First-principles data

MnRuBr$_6$ (P312)
functional: r2SCAN+U+rVV10
density: 4.79 g/cm³
energy above competing phases: -2 meV/atom
states at Fermi level: 0.26 per eV per atom

BaGa$_2$Ge$_2$ (P$\bar{3}$m1)
functional: r2SCAN
density: 5.64 g/cm³
cohesive energy: 3.49 eV/atom
states at Fermi level: 0.15 per eV per atom

Ni3Sn-type Ni$_3$In
functional: r2SCAN
density: 9.54 g/cm³
states at Fermi level: 0.91 per eV per atom

RbKAuSb (Pmmn)
functional: r2SCAN+rVV10
density: 5.30 g/cm³
energy above competing phases: 6 meV/atom
cohesive energy: 2.67 eV/atom

hexagonal SrNiO$_3$ (P6$_3$/mmc)
functional: r2SCAN+U
density: 5.44 g/cm³
energy above competing phases: -32 meV/atom

HgIF (P4/nmm)
functional: r2SCAN+D3
density: 8.38 g/cm³

Cs$_3$Bi (P2$_1$3)
functional: PBE
density: 4.62 g/cm³
energy above competing phases: 20 meV/atom
cohesive energy: 1.50 eV/atom
experimental value: Cs3Bi (cubic, Fd-3m): density 5.01 g/cm³ (calculated density)

TlSbSe$_2$ (R3m)
functional: r2SCAN
density: 6.89 g/cm³
energy above competing phases: 15 meV/atom
cohesive energy: 2.80 eV/atom

Ag3TaS4 (P-43n)
functional: r2SCAN
density: 5.89 g/cm³
energy above competing phases: 85 meV/atom
cohesive energy: 4.04 eV/atom

Co$_2$(SO$_4$)(OH)$_4$·H$_2$O (C2/c)
functional: r2SCAN+rVV10
density: 2.99 g/cm³
energy above competing phases: 28 meV/atom
cohesive energy: 4.15 eV/atom

Ir$_2$P$_3$H$_9$ (R32)
functional: r2SCAN
density: 5.12 g/cm³
energy above competing phases: 123 meV/atom
cohesive energy: 3.39 eV/atom

pentlandite Co$_9$S$_8$
functional: r2SCAN
density: 5.70 g/cm³
energy above competing phases: 16 meV/atom
cohesive energy: 4.32 eV/atom
states at Fermi level: 0.30 per eV per atom
experimental value: density 5.34 g/cm³ (pentlandite, X-ray cell), cohesive energy 4.23 eV per atom

Sb$_2$O$_3$ (Iba2)
functional: r2SCAN+rVV10
density: 5.94 g/cm³
energy above competing phases: 22 meV/atom
cohesive energy: 4.26 eV/atom
experimental value: Sb2O3 (phase not stated): cohesive energy 4.14 eV per atom (heats of formation); Sb2O3 (valentinite, Pccn): density 5.76 g/cm³ (printed as specific gravity)

AgCrPS$_5$ (C2/m)
functional: r2SCAN+rVV10
density: 3.49 g/cm³
energy above competing phases: 103 meV/atom
cohesive energy: 3.63 eV/atom
states at Fermi level: 0.31 per eV per atom

BiNiReO6 (P21)
functional: r2SCAN+U
density: 6.82 g/cm³
energy above competing phases: 52 meV/atom

KNi2(PO4)2 (R-3)
functional: r2SCAN
density: 3.52 g/cm³
cohesive energy: 5.01 eV/atom
states at Fermi level: 0.26 per eV per atom